crystal & symmetry & case & functional & remark & result & experiment \\
\hline
PtSi2 & Pnnm & - & HSE06 hybrid DFT & - & volume 15.8 Å^3/atom & - \\
Ti5Mo3C2N2 & C2 & neutral Ti vacancy (site 1 of 4), 36-atom cell & r2SCAN meta-GGA & - & average outward displacement of the defect's nearest neighbors -0.035 angstrom; maximum host-atom displacement 0.147 angstrom & - \\
CsKCdSn & Amm2 & neutral cesium interstitial, 32-atom cell, chemical potentials of the pure elements & HSE06 hybrid DFT & doubtful: it includes the strain energy of another functional's geometry & E_form 1.02 eV & - \\
(0 1 0)-oriented CsRbIn2O2 surface & Cm & thickness t = 7.1 Å & DFT-LDA & doubtful: the cells may differ in a second way, such as a distortion that only some of them made, so their differences needn't come from the stated change & E_vac − E_CBM 2.26 eV & - \\
KNa2P & - & thin film exposing the (110) face, thickness ≈ 8 Å, indices referred to the ordered cell, Li substituted for the outermost Na & r2SCAN meta-GGA & - & E_vac − E_CBM 2.59 eV & - \\
NbBC & P-6m2 & - & MS2 & doubtful: it includes the strain energy of another functional's geometry & ΔH_f -0.20 eV per atom & - \\
ScTiPd2 & P4/mmm & neutral antisite titanium on the scandium sublattice, 32-atom cell, chemical potentials of the pure elements & r2SCAN meta-GGA & - & E_form 0.98 eV & - \\
AgCu4 & P4/nmm & (101) surface, 10.7 Å film & HSE12s & doubtful: it includes the strain energy of another functional's geometry & specific surface energy 1.21 J/m2 & - \\
LaRhGe & C2/m & - & r²SCAN+SOC & - & computed bandgap 0.00 eV & - \\
K2LiAlH6 & Fm-3m & Sr substituting for K, 1 in 8 & HSE06 hybrid DFT & - & computed largest energy gap near the Fermi level 3.313 eV; computed electronic gap between occupied and empty levels 0.000 eV & - \\
KAlC2O6 & R-3 & N substituting for O, 16.7% N & HSE06 hybrid DFT & - & a-axis length 4.735 angstrom; cell parameter along the c axis 18.22 angstrom; average distance from the dopant site to its nearest neighbor 1.308 angstrom; lattice volume change on a per-atom basis 3.072 % & - \\
YSbS3 & P21/m & (010) surface, 12.2 Å film & DFT (PBEsol) & - & specific surface energy 0.57 J/m2 & - \\
SnZr2MoS8 & C2/m & neutral Zr interstitial, 24-atom cell & TPSS & - & average DOS within approximately ±0.4 eV of the Fermi level 0.410 states/eV per atom & - \\
Cs2TaClBr5 & I4mm & vanadium at the tantalum position, sublattice concentration 1/4 & DFT (PBEsol) & - & average DOS within approximately ±0.4 eV of the Fermi level 0.504 states/eV per atom; spin polarization around the Fermi energy 60.81 %; net spin magnetization integrated over the cell 4 Bohr magnetons; largest single-site spin moment (m_max) 1.919 Bohr magnetons & - \\
Nb2Mo2O11 & R-3m & - & optB86b-vdW & - & computed direct band gap 2.270 eV & - \\
BaZnGa & P-6m2 & Li substituting for Ga, 1 in 8 & r2SCAN meta-GGA & - & substitution energy 0.79 eV & - \\
Pb2SnS2Te & P-3m1 & (10-10) surface, 14.8 Å film & PET-OMat-S (machine-learned potential) & - & specific surface energy 0.22 J/m2 & - \\
(1 1 0)-oriented Ba4CaAg surface & P4/mmm & thickness t = 11.6 Å & HISS & doubtful: it includes the strain energy of another functional's geometry & specific surface energy 0.32 J/m2 & - \\
NiCuAl3 & P3m1 & - & EAM (force field) & - & Voigt–Reuss–Hill shear modulus 10.82 GPa; Hill-averaged Young's modulus 31.19 GPa; elastic constant C11 105.0 GPa; elastic constant C12 98.57 GPa; elastic constant C13 64.32 GPa; elastic constant C33 125.5 GPa & - \\
ScSbO4 & P21/c & - & HSE06 hybrid DFT & - & CBM effective mass 0.46 m_e & - \\
FeCoSn4 & I422 & - & BEEF-vdW & - & average DOS within approximately ±0.4 eV of the Fermi level 0.722 states/eV per atom; spin polarization around the Fermi energy -35.12 %; largest single-site spin moment (m_max) 2.012 Bohr magnetons & - \\
GeSi5 & R3 & neutral hydrogen interstitial defect, 48 atoms per supercell & vdW-DF3-opt2 & - & computed electronic gap between occupied and empty levels 0.000 eV & - \\
Sr2Pb4Te3Se3 & C2/m & - & GLLB-SC & doubtful & m_h* (harmonic average over directions) 0.263 m_e & - \\
RbMnVBr6 & P312 & (11-20) surface, 6.7 Å film & vdW-DF-cx & - & ionization potential (IP) 5.62 eV & - \\
tetragonal PbTiO3 & P4mm & - & DFT (PBEsol) & - & mean electronic dielectric constant ε_∞ 7.192; isotropically averaged refractive index n(λ → ∞) 2.682 & electronic permittivity 6.25, refractive index 2.75 (tetragonal, at 589 nm) \\
(0 1 0)-oriented Zr2PtGe surface & P21/m & thickness t = 3.9 Å & r²SCAN+SOC & - & vacuum work function 3.82 eV & - \\
Cu2HgGeSSe3 & Cm & silver at the copper position, sublattice concentration 1/8 & HISS+SOC & - & computed largest energy gap near the Fermi level 0.933 eV; computed electronic gap between occupied and empty levels 0.933 eV & - \\
(1 0 0)-oriented Rb2KTcO4 surface & I-4 & thickness t = 6.3 Å & SCAN+rVV10 & doubtful: it includes the strain energy of another functional's geometry & specific surface energy 0.34 J/m2 & - \\
Ti4GaC2S & P-6m2 & (11-20) surface, 7.8 Å film & r2SCAN meta-GGA & - & average DOS within approximately ±0.2 eV of the Fermi level 0.579 states/eV per atom & - \\
Ti5Mn4Co & P4/mmm & neutral Ti vacancy (site 2 of 3), 40-atom cell & r2SCAN meta-GGA & doubtful & average outward displacement of the defect's nearest neighbors -0.038 angstrom; maximum host-atom displacement 0.186 angstrom & - \\
alpha-Co & P63/mmc & germanium at a substitutional site, doped with 2.78% germanium & DFT (PBEsol) & doubtful: the k-mesh, or the interpolation on it, may be too coarse & net spin magnetization integrated over the cell 53.93 Bohr magnetons; largest single-site spin moment (m_max) 1.665 Bohr magnetons & - \\
(1 0 0)-oriented CdZn4SSe4 surface & I-4m2 & thickness t = 6.0 Å & HSE12 & - & ionization potential (IP) 6.26 eV & - \\